Calculated properties

crystal, symmetry, method, result
Si4GeC3, P-43m, LDA, atomic volume 12.3 Å³/atom
AgLaF4, P4/mmm, r²SCAN, C33 92.37 GPa; C44 15.14 GPa; Poisson's ratio (Voigt–Reuss–Hill average) 0.353; v_L (polycrystal) 4.363 km s⁻¹; polycrystalline transverse sound velocity 2.079 km s⁻¹; Θ_D (elastic) 277.1 K